Computed values

Q: What does collision-limit rate theory on ωB97M-V//ωB97X-D3(BJ) give for the homogeneous gas-phase protolytic reaction between Mo(OH)3Cl and H2O producing Mo(OH)4 and HCl (remark: this method missed its lab check on rates; no saddle was found, and the real rate may be far lower)?
A: The log10 of an upper bound on the fraction of collisions that lead to reaction at 100 °C in the high-pressure limit is -9.3, the log10 of an upper bound on the fraction of collisions that lead to reaction at 200 °C in the high-pressure limit is -7.2, the log10 of an upper bound on the fraction of collisions that lead to reaction at 300 °C in the high-pressure limit is -5.9 and the log10 of an upper bound on the fraction of collisions that lead to reaction at 400 °C in the high-pressure limit is -4.9.